Simulation summary

MgTi2O4 [P41] | r2SCAN+U | bulk modulus K 162 GPa
HfSc5N4 [C2/m, No. 12] | r²SCAN | atomic volume 14.0 Å³ per atom